Calculated properties

| Formula | Symmetry | Case | Theory | Remark | Result |
|---|---|---|---|---|---|
| CuAg₂Au₅(100) | I4/mmm, No. 139 | thickness t = 4.0 Å | HSE06 | - | electronic density of states near the Fermi level (within about 0.2 eV) 0.265 states/eV per atom |
| Cd₂OSe | Cmc2₁, No. 36 | - | HSE06 | doubtful | theoretical band-gap energy 0.34 eV |
| PdCa₄N₂ | Cmcm, No. 63 | point defect Sc_{Ca} (4-fold site), 1 of 16 replaced | SevenNet-l3i5 (machine-learned potential) | - | substitution energy E_sub -0.80 eV |
| Zr₂Hf₃C₂N₃ | C2/m, No. 12 | point defect Sn_{Zr}, 1 of 6 replaced | TM | - | electronic density of states near the Fermi level (within about 0.4 eV) 0.242 states/eV per atom |
| Mo₂SSeTe₂ | - | point defect Bi_{Se} in a sheet, 1 of 6 replaced | MACE-MPA-0 (machine-learned potential) | - | substitution energy E_sub 1.72 eV |
| SnMoSe3Te | P3m1 | - | r2SCAN+rVV10 | - | a-axis lattice constant 3.601 Å; c 12.97 Å |
| B₄P₂AsSb | Cm, No. 8 | point defect S_{As}, 1 of 4 replaced | HSE06 | - | theoretical largest eigenvalue gap in the neighborhood of the Fermi level 0.749 eV; theoretical electronic gap between occupied and empty levels 0.000 eV |
| Ga₃ZnPt₄La₂ | P-4m2, No. 115 | neutral point defect Pt_{La}, calculated in a cell of 30 atoms | HISS | - | electronic density of states near the Fermi level (within about 0.4 eV) 0.448 states/eV per atom |